Crystal & Symmetry & System & Method & Remark & Result \\
\hline
FeNi₄Al₃ & Cmmm & - & DFT-HSE06 & not the ground state & density of states within about 0.4 eV of the Fermi energy 0.279 states/eV per atom; spin polarization P close to the Fermi level -9.67 %; highest spin magnetic moment among all atomic sites 3.344 μ_B \\
W₂TiVO₈ & Imm2 & (010) facet, 10.1 Å film & DFT-r2SCAN & doubtful: it includes the strain energy of another functional's geometry & γ_surf 0.89 J/m² \\
NbVMo2 & Fm-3m & neutral Mo-on-Nb antisite, 32-atom cell & MS1 & - & density of states within about 0.4 eV of the Fermi energy 0.675 states/eV per atom \\
Hf₃Zr₄CN₆ & P1 & neutral nitrogen-site vacancy (V_N) (site 1 of 6), 28-atom cell, from the pure elements & DFT-r2SCAN & doubtful & energy of formation 3.54 eV \\
WTiMo₂S₈ & Imm2 & neutral tungsten-on-molybdenum antisite defect (W_Mo), 24-atom cell, from the pure elements & r2SCAN+rVV10 & doubtful: it includes the strain energy of another functional's geometry & energy of formation 0.20 eV \\
Sc3AuAl2 & - & (110) film, about 10 Å thick, with Ga for the outermost Al & HISS+SOC & - & computed bandgap 0.00 eV \\
CdZn4Se2Te3 & Cm & neutral Se vacancy (next to 2 Cd and 2 Zn), 30-atom cell & DD-r2SCANH & - & computed largest energy gap near the Fermi level 2.134 eV; computed highest occupied to lowest unoccupied eigenvalue gap 2.134 eV \\
MgPd₆Zn₅ & Cmmm & - & DFT-PBEsol & - & formation energy per atom -0.60 eV/atom \\
zinc-blende beryllium sulphide & F-43m & tellurium replacing beryllium (Te_Be), 1 in 27 & DFT-r2SCAN & - & ΔE_sub 6.92 eV \\
LiAcSbH & P3m1 & neutral interstitial lithium (Liᵢ), 32-atom cell, from the pure elements & DFT-r2SCAN & doubtful & energy of formation 1.75 eV \\
Ta₇MoSi₄ & Immm & close pair & PET-MAD-S 1.6 (machine-learned potential) & - & E(pair) − E(isolated defects) 0.099 eV \\
V₈Ir & I4/mmm & (100) facet, 8.9 Å film & PET-OMAD-S (machine-learned potential) & - & γ_surf 3.05 J/m² \\
tetragonal yttrium oxide chloride & - & nitrogen replacing oxygen (N_O), 1 in 8 & DFT (LDA) & doubtful: it includes the strain energy of another functional's geometry & ΔE_sub 5.88 eV \\
Nb₅V₃C₃N₅ & P3m1 & - & r2SCAN+D3(BJ)-ATM & - & formation energy per atom -0.92 eV/atom \\
CaSnCd₂O₄ & Pmm2 & - & DFT-HSE06 & - & volume per atom 18.2 Å³/atom \\
LiLa2TaO6 & R-3 & (11-20) surface, 8.5 Å film & HISS+SOC & doubtful: the cells may differ in a second way, such as a distortion that only some of them made, so their differences needn't come from the stated change & computed Eg^dir 5.908 eV \\
Rb₂WF₄Cl₂ & C2/m & (010) facet, 12.3 Å film & r2SCAN+SOC & - & IP 2.88 eV \\
HgBiAs & P3m1 & (11-20) facet, 10.2 Å film & MS-B86bl & - & IP 4.24 eV \\
In₅Al₂Sb₇ & Cm & gallium replacing aluminum (Ga_Al) (site 1 of 2), 1 in 6 & MACE-MPA-0 (machine-learned potential) & - & ΔE_sub -0.03 eV \\
Ca2Zn7In & P-4m2 & Ni substituting for Zn (site 3 of 5), 14.3% Ni & DFT-r2SCAN & - & average distance from the dopant site to its 4 nearest neighbors 2.595 angstrom; relative variation of the volume per atom -3.776 % \\
AcCN₂F & P2₁/m & (010) facet, 6.2 Å film & DFT-HSE06 & - & computed Eg^dir 4.593 eV \\
InGa₂Al₂N₅ & I4mm & (110) facet, 4.3 Å film & r2SCAN+SOC & doubtful: it includes the strain energy of another functional's geometry & γ_surf 1.00 J/m² \\
Sc₃Ir₂Ga₃ & P31m & neutral interstitial iridium (Irᵢ), 24-atom cell, from the pure elements & DFT-r2SCAN & - & energy of formation -2.01 eV \\
Ta₄CuTe₄Se₄ & I-4m2 & neutral interstitial copper (Cuᵢ), 26-atom cell & DFT-r2SCAN & - & largest displacement magnitude among host-lattice atoms 0.230 angstrom \\